Simulation summary

Q: What does HSE06 ΔSCF on r2SCAN+rVV10 geometries give for a C atom (in C8H10O2Ru; bonded to 3 H and C; one of 2 alike) of the adsorbed product of the step Ru(dmbd)(CO)3 → Ru(dmbd)(CO)2* + CO (dmbd = 2,3-dimethylbutadiene) on (0001) face of beta-Si3N4 bearing 6.0 NH2 and 6.0 NH species per square nanometre (coverage 0.67 per nm²) (remark: not checked against measurements; the product may have lower forms)?
A: The core-level C 1s binding-energy shift (relative to C bonded to 3 H and C in gaseous Ru(dmbd)(CO)3) is -1.64 eV.

Task: estimate the rev-vdW-DF2 result for W substituting for one Co atom in the top layer of Co/Si-terminated CoSi2(110) (remark: this method missed its lab check on pure metals; reference state: metastable, as the impurity lies lower away from the site).
Answer: E_seg (vs. equivalent site 3.8 Å deep, negative when this site is preferred) -0.73 eV

Task: estimate the hybrid DFT (HSE06) result for orthorhombic Ba3Sn5 (space group Cmcm) (r2SCAN structure, axes b < a < c).
Answer: ballistic conductance per unit area across the (001) plane 0.201 ×10¹⁵ S/m², ballistic conductance per unit area across the (100) plane 0.162 ×10¹⁵ S/m², ballistic conductance per unit area across the (010) plane 0.189 ×10¹⁵ S/m², ballistic conductance per unit area across the (110) plane 0.184 ×10¹⁵ S/m², ballistic conductance per unit area across the (101) plane 0.183 ×10¹⁵ S/m² and ballistic conductance per unit area across the (011) plane 0.198 ×10¹⁵ S/m²

Task: estimate the HSE06 + Boltzmann transport with a constant mean free path result for cubic ZrNi4Zn (space group F-43m) (r2SCAN structure) (remark: the same calculation in r2SCAN missed its lab check).
Answer: 1/(e·abs(mean R_H)) at 295 K 2.97 ×10²² cm⁻³ and Hall mobility μ_H at 295 K per nanometer of mean free path 1.29 cm2/V·s

Q: What does B2GP-PLYP-D3(BJ)//ωB97X-D3(BJ) give for the gas-phase dissociative ionization e⁻ + C2F5Cl → CF2ClCF2⁺ + F + 2 e⁻ (parent molecule: chloropentafluoroethane) (remark: this method's mean absolute error is over its lab check's limit)?
A: The 0 K thermochemical threshold energy is 14.15 eV.

Task: estimate the DFT (r2SCAN) result for a free-standing 0.78 nm thick (001) film of MoSi2 (space group I4/mmm) (6 atomic layers, both faces Si-terminated and cut 1.29 Å above the next Mo layer, with 9.7 O atoms/nm² adsorbed in an ordered layer on the top face, 300 K, current along [010], by projection on atomic spheres) (remark: partly reconstructed from the ideal cut).
Answer: layer-resolved ballistic conductance fraction (layer 6 from the top, Si plane) 13.7 %

Task: estimate the B3LYP-D4/C-PCM result for the first transition state (TS1) for HF2⁻ attack on Si(OH)3-OSiH3 (a cluster representing SiO2) leading to Si–O bond rupture in water (1 further explicit water, etchant at 1 mol/L, associative path; at this point: Si-F forms).
Answer: Si–O distance to the leaving group 1.670 Å, magnitude of the unstable-mode frequency 124 cm-1, forming Si–F bond distance 2.111 Å and bond angle between the attacking and departing groups 179 °

Q: What does rev-vdW-DF2 give for H/CoSi(100) (Co/Si termination, Si precoverage 14.1 nm⁻²) (1.56 nm² cell)?
A: The net charge of the adsorbed species by Bader analysis is -0.62 e, the work-function difference between the surface with and without the adsorbate is -0.01 eV and the highest-frequency harmonic mode of the adsorbate is 2034 cm-1.

Task: estimate the transition-state theory on ωB97M-V//r2SCAN+rVV10 result for the reaction [C5H7O2]* + Hf(OtBu)4 → OtBu* + [C5H7O2]Hf(OtBu)3* (Hf(OtBu)4 = tetrakis(tert-butoxo)hafnium) at a full inhibitor layer of acetylacetone (enol) (bound by Hacac + OH* → C5H7O2* + H2O; 3.3 per nm²) on amorphous HfO2 with 6.7 OH per nm² (1.19 nm² cell, gas at 10 Pa) (remark: not checked against measurements; a higher saddle may lie on the way; a product has no bond to the surface, and might desorb; an unconfirmed saddle; one patch of a glass that a learned potential made; with estimated vibrations).
Answer: log10 of the backward rate constant (s⁻¹) at 250 °C -16.5

Q: What does transition-state theory on rev-vdW-DF2//r2SCAN+rVV10 give for the reaction W(CO)6 → W(CO)5* + CO* (dissociative adsorption) on bare Ru(0001) (1.01 nm² cell) (remark: r2SCAN+rVV10 missed its lab check on barriers; a lower path may exist)?
A: The log10 of the rate constant in s⁻¹ from an intermediate at 100 °C is 8.8, the log10 of the rate constant in s⁻¹ from an intermediate at 200 °C is 9.6, the log10 of the rate constant in s⁻¹ from an intermediate at 300 °C is 10.1 and the log10 of the rate constant in s⁻¹ from an intermediate at 400 °C is 10.5.

Task: estimate the RPBE result for the Si adatom on Pd/Si-terminated Fe2P-type Pd2Si(11-21) (top atoms shifted to the lowest form found in the cut's own cell) (remark: the same calculation in r2SCAN missed its lab check on pure metals' adatoms; the crystal distorts easily, so it may depend on the cell; the path runs obliquely to this direction).
Answer: migration barrier along [11-2] 0.60 eV, diffusion activation energy parallel to [11-2], including the defect formation energy, for the stoichiometric crystal at 300 °C 1.34 eV, E_m (⊥ [11-2]) 0.60 eV and E_f + E_m, diffusion ⊥ [11-2], stoichiometric, 300 °C 1.34 eV

Q: What does DFT (r2SCAN) give for H_i defect in amorphous Ga-Zn oxide, cation ratio Ga:Zn = 2:1 (Fermi level at the conduction band minimum, against ½H2) (remark: a learned potential made the glass; not checked against measurements)?
A: The standard deviation over samples of the lowest formation energy among all sites, charge +1 is 0.16 eV and the standard deviation σ over samples of the formation energy E_f(q = -1) at each sample's most stable site, with q = -1 limited to hydride geometries is 0.32 eV.

Q: What does RPBE on rescaled rev-vdW-DF2 geometries give for substitutional P at a top-layer Si site of the Si-terminated Mo3Si(110) surface (remark: the same calculation in rev-vdW-DF2 missed its lab check on pure metals)?
A: The ΔE_sub (P from PH3(g) − 3/2 H2(g), Si to Si(s)) is -0.70 eV and the E_seg (vs. equivalent site 3.2 Å deep, negative when this site is preferred) is -1.44 eV.

Task: estimate the r2SCAN on r2SCAN+rVV10 geometries result for an O atom (bonded to C and Pd; one of 4 alike) of gaseous bis(acetylacetonato)palladium (Pd(acac)2) (isolated molecule).
Answer: Bader effective charge of oxygen in the ground state -1.10 e and net Bader charge of the core-ionized oxygen atom, core-hole charge included -0.68 e

Q: What does PBE0-D3(BJ)//ωB97X-D3(BJ) give for the dissociative attachment process e + NbF5 → F + NbF4⁻ in the gas phase (remark: not checked against measurements)?
A: The 0 K thermochemical threshold energy is 3.81 eV.

Q: What does HSE06 on r2SCAN geometries give for a Ga atom (bonded to 5 O at 1.90 to 2.11 Å) in a-InGaZnO4 (cooling rate 270 K/ps) (defect-free, quenched sample 4) (remark: such values missed their lab check; a learned potential made the glass)?
A: The ⁷¹Ga quadrupolar coupling constant C_Q is -11.6 MHz.

Q: What does r2SCAN+rVV10 give for one Ar atom in Ta2O5 glass (at one cell's bottleneck, in a ring of 5 Ta and 5 O atoms, centred 1.35 Å from the nearest atom of the undisturbed glass, closest contact Ar to O 2.48 Å, at the transition state) (remark: a learned potential made the glass; bonds of the glass change)?
A: The q_Bader(Ar) is 0.01 e, the maximum host-atom displacement is 1.28 Å and the energy cost of deforming the glass is 1.91 eV.

Task: estimate the scalar-relativistic Hartree-Fock result for a two-atom system of uncharged Sr and Pb in free space (lowest electronic state found, classical scattering by the repulsive part of the potential, by centre-of-mass energy) (remark: not checked against measurements).
Answer: momentum-transfer cross section at 100 eV 5.93 Å², momentum-transfer cross section at 300 eV 3.65 Å², momentum-transfer cross section at 1000 eV 2.05 Å² and momentum-transfer cross section at 3000 eV 1.12 Å²

Task: estimate the LAK result for H replacing O in the Mo(110) / a-Al2O3 / Mo(110) stack with 6.2 O atoms per nm² in excess (9.1 Å from the electrode's outer plane at interface 1, in the amorphous Al2O3, at a site bonded to 3 Al, 8.9×10¹³ per cm²) (remark: one site in one model).
Answer: charge state q(E_F = E_F,electrode) 1 e, Bader electron transfer from the defect to the electrode 0.49 and hydrogen Bader charge -0.80 e

Task: estimate the r2SCAN-D4//ωB97X-D3(BJ) result for the product complex of the gas-phase ligand exchange Al(N(CH3)2)3 + Al(CH3)3 → Al(N(CH3)2)2(CH3) + Al(N(CH3)2)(CH3)2 (singlet) (remark: not checked against measurements).
Answer: enthalpy change from the free reactants at 298 K -240.8 kJ/mol

Q: What does r2SCAN+rVV10 on r2SCAN geometries give for cleavage along a (111) plane decorated with H interstitials in cubic Cu (space group Fm-3m) (6.03 H per nm² or 1 per 3 primitive cells of the plane, neutral cell, cut between atomic planes 2.06 Å apart)?
A: The change in relaxed ideal work of fracture per H atom (energy at the new surface minus that in the bulk, negative if embrittling) is -0.75 eV and the relative change in relaxed work of separation with respect to the pure crystal is -19.5 %.

Q: What does r2SCAN ΔSCF give for an O atom (of a hydroxyl; neighbours In at 2.10 Å (which has 5 O), In at 2.23 Å (5 O), In at 2.30 Å (5 O); H at 0.974 Å; 0.97 Å from the defect) at interstitial H (charge -1; as a hydroxyl; nearest metals In at 2.4 Å, In at 2.7 Å, In at 2.7 Å, In at 2.7 Å and In at 2.8 Å) in a-InZnO (In:Zn = 5:1) (remark: a learned potential made the glass; it may ionize in a larger cell; metals trap two of the electrons, and in HSE06 such forms are almost never as stable as charge +1; without the cell's charged background, about 0.2 eV higher per unit of positive charge)?
A: The XPS chemical shift ΔE_b of the O 1s level relative to its mean in the defect-free film is 1.37 eV.

Task: estimate the PBE0-D3(BJ)//ωB97X-D3(BJ) result for gaseous ZnEt(OEt) (name: ethoxo(ethyl)zinc) (remark: not checked against measurements; the ion is at best metastable).
Answer: EA_adiab -0.05 eV and anion vertical electron detachment energy (VEDE) 0.81 eV

Q: What does CCSD(T)//ωB97X-D3(BJ) give for the gas-phase electron-impact dissociative ionization e + IrO2 → IrO⁺ + O + 2e (remark: not checked against measurements; a large triples correction; includes a large, rough spin-orbit shift)?
A: The 0 K thermochemical threshold energy is 15.00 eV.

Task: estimate the B2GP-PLYP-D3(BJ)//ωB97X-D3(BJ) result for gaseous TiCl(OH) (name: chloro(hydroxo)titanium) (remark: the singlet is spin-contaminated, so the true gap is probably about twice this).
Answer: triplet-to-singlet electronic energy change 0.43 eV

Task: estimate the r2SCAN-D4//ωB97X-D3(BJ) result for the gas-phase dissociative electron attachment e⁻ + SbMe3 → SbMe2⁻ + CH3 (remark: not checked against measurements).
Answer: 0 K thermochemical threshold energy 1.52 eV

Q: What does r2SCAN ΔSCF on r2SCAN+rVV10 geometries give for an O atom (bonded to C, and to 3 Mo of the surface) of intact adsorbed tBuCOOH on bare Mo(110) (coverage 0.89 per nm²) (remark: not checked against measurements)?
A: The core-level O 1s binding-energy shift (relative to O bonded to C in gaseous tBuCOOH, after adding the adsorbate-free surface's work function) is -1.41 eV, the initial-state part of the O 1s shift (relative to O bonded to C in gaseous tBuCOOH, after adding the adsorbate-free surface's work function) is 2.57 eV and the final-state (screening) part of the O 1s shift (relative to O bonded to C in gaseous tBuCOOH, after adding the adsorbate-free surface's work function) is -3.98 eV.

Q: What does HSE06 ΔSCF on r2SCAN+rVV10 geometries give for a C atom (bonded to 3 H and C; one of 8 alike) of intact adsorbed Hf(OiPr)4 on hydroxylated α-Al2O3(0001), with 15.3 bridging OH per nm² (coverage 0.73 per nm²) (remark: its lab check passed, but had no case like this)?
A: The C 1s binding energy (referenced to the vacuum level of the adsorbate-free surface, calibrated to one measured line) is 289.33 eV.

Q: What does RPBE//rev-vdW-DF2 give for SiF on CsCl-type RuSi(110) with mixed Ru/Si termination (0.97 nm² cell) (remark: not checked against measurements; the surface itself rearranges)?
A: The Ē_f per adsorbate (θ = 9.3 nm⁻², zero of energy: HF(g), SiH4(g), H2(g)) is -1.06 eV, the Ē_f per adsorbate (θ = 10.3 nm⁻², zero of energy: HF(g), SiH4(g), H2(g)) is -1.02 eV and the Ē_f per adsorbate (θ = 12.3 nm⁻², zero of energy: HF(g), SiH4(g), H2(g)) is -0.77 eV.

Task: estimate the HSE06 on r2SCAN geometries result for c-Si (Fd-3m) at a substitutional N doping level of 7.7×10²⁰ cm⁻³ (atomic fraction 1.56%) (periodic array of neutral dopants, at the undoped r2SCAN lattice, site symmetry 3m, no spin-orbit coupling) (remark: not checked against measurements; another form is close in energy, and other methods may prefer it).
Answer: doping-induced valence band edge shift (aligned at the host cores) -0.025 eV, valence-band-edge spectral weight after doping 89 %, percentage contribution of nitrogen to the valence band maximum (VBM) 1.7 %, VB edge exchange splitting (minority spin minus majority spin) -0.020 eV, dopant-induced CB edge shift (host-core reference) -0.045 eV and conduction-band-edge spectral weight after doping 53 %

Q: What does scalar-relativistic r2SCAN give for a two-atom system of uncharged Se and Ba in free space (lowest electronic state found, the interaction energy over the bare nuclei's repulsion) (remark: not checked against measurements)?
A: The screening function at an interatomic distance of 2.2 Å is -0.000198 and the screening function at an interatomic distance of 2.4 Å is -0.000355.

Task: estimate the B3LYP-D4/C-PCM with no outer waters result for aqueous [Ta(O2)2(OH)2(H2O)]⁻ (distorted pentagonal bipyramidal, singlet, ligand bound by 4 O; ligand, in any protonation state: peroxide).
Answer: maximum harmonic vibrational wavenumber 3825 cm-1